Mg2Ni3Ge [P63/mmc] was studied in r²SCAN, where its elastic constant (C11) equals 243 GPa, its elastic constant (C12) equals 72.2 GPa, its elastic constant (C13) equals 70.7 GPa, its elastic constant (C33) equals 273 GPa and its elastic constant (C44) equals 57.3 GPa.
Within r²SCAN, Hf2NiIr [P21/m] is found to have a formation energy of -0.78 eV/atom.